First-principles data

| Crystal | Space group | System | Theory | Remark | Result |
|---|---|---|---|---|---|
| ferroelectric orthorhombic hafnium oxide | - | W at the Hf position, charge -1, spin 3/2, about C1 symmetry, nucleus: Hf with 7 O at 2.05 to 2.22 Å, 3.4 Å from the atom with the most spin | HSE06 | the electron may be partly the host's own | net spin within the atom's Voronoi cell 0.006 electrons; integrated s spin density inside the atomic PAW sphere 0.001 electrons; Nd↑ − Nd↓ in the atom's PAW sphere 0.005 electrons |
| 4H-SiC | P63mc | Sc on Si's site next to a vacancy of C, 4H polytype, charge -2, spin 1/2, on the hexagonal site of C and the quasi-cubic site of Si, about Cs symmetry, nucleus: Si with 4 C at 1.88 to 1.89 Å, 5.15 Å from the atom with the most spin, mean of 2 alike | r2SCAN on HSE06 geometries | - | net spin within the atom's Voronoi cell 0.022 electrons |